First-principles data

the hexagonal PtSb(10-11)/tetragonal tin dioxide (110) interface, lattice match 2 was studied in r2SCAN+rVV10 (remark: this method failed a lab check: work of separation), where its ideal work of separation (W_sep) equals 1.37 J/m2.